Calculated properties

ordered YTa<sub>1.5</sub>Nb<sub>0.5</sub>Ge<sub>2</sub> [C222, no. 21] was studied in r²SCAN, where its formation energy per atom equals -0.63 eV per atom.
Within GGA-PBEsol, La<sub>4</sub>Pt<sub>3</sub>AuGe<sub>8</sub> [Cm, no. 8] is found to have a formation energy per atom of -0.91 eV per atom.
YPt<sub>2</sub>Ge [Pnma, no. 62] was studied in MACE-MPA-0 (machine-learned potential), where its formation energy per atom equals -1.03 eV per atom.
Ca<sub>2</sub>Ni<sub>6</sub>CuAg<sub>3</sub> [Imm2, no. 44] was studied in PET-OMat-S (machine-learned potential), where its formation energy per atom equals -0.04 eV per atom.